Simulation summary

Within r2SCAN with the coupling to phonons, H5 P2 Pd12 in P4mm (spin-orbit: if heavy) is found to have a Sommerfeld constant from r2SCAN with any spin-orbit coupling correction included of 26.74 mJ/(mol K²).